At the hybrid DFT (HSE06) level, NaRuCl6 (R-3m) shows a computed band gap of 1.7 eV.